First-principles data

Task: estimate the HSE06 result for AlFe2CrB4 (space group Pmmm).
Answer: DOS near EF (about ±0.4 eV) 0.190 states/eV per atom, near-EF spin polarization -10.70 % and largest single-site spin moment (m_max) 1.995 Bohr magnetons

Task: estimate the HISS result for a neutral N interstitial in Ta4Nb4CN3 (space group P3m1) (48-atom cell).
Answer: DOS near EF (about ±0.4 eV) 0.340 states/eV per atom

Task: estimate the PBEsol result for the neutral P self-interstitial (P_i) in Y3PS2 (space group P-3m1) (periodic cell with 24 atoms).
Answer: DOS near EF (about ±0.4 eV) 0.261 states/eV per atom

Task: estimate the N12 result for a neutral Ag vacancy (VAg) in Ga4Zn7Ag (space group P-3m1) (periodic cell with 48 atoms).
Answer: DOS near EF (about ±0.4 eV) 0.318 states/eV per atom

Task: estimate the rev-vdW-DF2 result for MoNb3 (space group P4/mmm).
Answer: DOS near EF (about ±0.4 eV) 1.114 states/eV per atom

Q: What does r²SCAN+SOC give for Zn2Ru2CaB (space group P4/mmm)?
A: The DOS near EF (about ±0.4 eV) is 0.591 states/eV per atom.

Q: What does SOGGA give for RbO8 (space group P4/mmm)?
A: The DOS near EF (about ±0.4 eV) is 0.404 states/eV per atom.

Task: estimate the OFR2 result for Au3Pd3V2 (space group Fmmm).
Answer: DOS near EF (about ±0.4 eV) 0.948 states/eV per atom, near-EF spin polarization 86.79 % and largest single-site spin moment (m_max) 2.250 Bohr magnetons

Task: estimate the SOGGA result for substitutional Pt on the Ru site (PtRu) (site 4 of 4) in ordered Ta0.75Nb0.25Ru (space group P4/mmm) (with 12.5% platinum).
Answer: DOS near EF (about ±0.4 eV) 0.839 states/eV per atom

Q: What does PBEsol give for a neutral C vacancy (VC) in Sc4CSe3 (space group Cmmm) (periodic cell with 32 atoms)?
A: The DOS near EF (about ±0.4 eV) is 0.406 states/eV per atom.

Q: What does rMS-RPBEl give for a neutral vanadium vacancy (Vac_V) (site 3 of 4) in AlV15 (space group Pm-3m) (periodic cell with 32 atoms)?
A: The DOS near EF (about ±0.4 eV) is 1.370 states/eV per atom.

Task: estimate the LDA result for Lu substituting for La (site 2 of 2) in La3Pt2Ge4 (space group C2/m) (16.7% Lu).
Answer: DOS near EF (about ±0.4 eV) 0.535 states/eV per atom